Task: estimate the PET-OMat-S (machine-learned potential) result for Mg_Si in CoNiSi (space group Pnma, #62) (1 in 8).
Answer: energy of substitution 1.87 eV

Q: What does GGA-PBEsol give for N_O in double perovskite Ba₂NiOsO₆ (1 in 24)?
A: The energy of substitution is 2.74 eV.

Q: What does LDA give for C_As (site 1 of 3) in AgSn₂As₃ (space group Cc, #9) (1 in 18) (remark: doubtful: it includes the strain energy of another functional's geometry)?
A: The energy of substitution is 2.77 eV.

Q: What does PET-OMAD-S (machine-learned potential) give for Hf_Sc (11-fold site) in Sc₆RuTe₂ (space group P31m, #157) (1 in 18)?
A: The energy of substitution is 0.72 eV.

Task: estimate the r²SCAN result for C_N (next to 3 Hf and 3 Zr) in Hf₃Zr₄TiN₈ (space group R-3m, #166) (1 in 16) (remark: doubtful).
Answer: energy of substitution 1.39 eV

Task: estimate the GGA-PBEsol result for Se_S in K₂MoO₃S (space group P-1, #2) (1 in 4) (remark: doubtful: it relaxed to a cell whose proportions differ from the given one's by over 8%).
Answer: energy of substitution 0.41 eV

Task: estimate the LDA result for La_Mo (12-fold site) in Mo₃B₂ (space group P4/mbm, #127) (1 in 18) (remark: doubtful: it includes the strain energy of another functional's geometry).
Answer: energy of substitution 5.30 eV

Q: What does LAK give for Zn_Sn in rutile SnO₂ (1 in 8) (remark: doubtful: it includes the strain energy of another functional's geometry)?
A: The energy of substitution is 5.28 eV.

Q: What does optB88-vdW give for S_Te (site 3 of 4) in BiTe₂ (space group C2/m, #12) (1 in 24)?
A: The energy of substitution is -0.19 eV.

Q: What does GGA-PBEsol give for Pb_Sn (site 2 of 8) in Sn₈Si₇C (space group Cm, #8) (1 in 24)?
A: The energy of substitution is 0.71 eV.

Task: estimate the r²SCAN result for Ag_Mg in MgSc₂SnO₆ (space group R3, #146) (1 in 4).
Answer: energy of substitution 6.82 eV

Q: What does r2SCAN+rVV10+SOC give for Pb substituting for In (site 6 of 6) in In6GaAs7 (space group Cm) (1 in 18) (remark: doubtful)?
A: The energy of substitution is 1.36 eV.